Computed values

| Formula | Space group | Case | Theory | Work function φ [eV] | experiment |
|---|---|---|---|---|---|
| Mg3Ag4 | I4/mmm | (001) surface, ending in Ag over Mg | DFT-r2SCAN | 4.16 | - |
| cubic TbB6 | Pm-3m | (110) face, terminated by a half layer of TbB2, with 2 B beneath | DFT-r2SCAN | 3.88 | TbB6 (Pm-3m): work function = 3.26 eV (thermionic emission) |